Compound	Symmetry	System	Theory	Remark	Defect formation energy [eV]
monoclinic InNaK2As2	No. 15	neutral potassium-on-indium antisite, 24-atom cell, from the pure elements	LAK	doubtful: it includes the strain energy of another functional's geometry	2.42